diamond cubic Si (Fd-3m), Zn on Si's site by DD-RSH-CAM (remark: this charge state isn't settled) => r_min(Zn–Si), charge state q = +1 2.37 angstrom, Zn displacement from the ideal lattice site, charge state +1 0.09 angstrom